{"compound": "KZnAuS2", "space_group": "Cmme", "method": "r2SCAN+rVV10", "total magnetic moment per atom [μ_B/atom]": 0.00}
{"compound": "tetragonal Fe5Li3S8", "space_group": "P-42m, #111", "method": "r2SCAN+rVV10", "remark": "the magnetic order is undecided", "total magnetic moment per atom [μ_B/atom]": 0.00}
{"compound": "hexagonal Ga3Pd2Gd", "space_group": "P6/mmm, #191", "method": "r²SCAN", "total magnetic moment per atom [μ_B/atom]": 0.00}
{"compound": "K4CrAgAs2", "space_group": "Pmma", "method": "r²SCAN", "total magnetic moment per atom [μ_B/atom]": 0.00}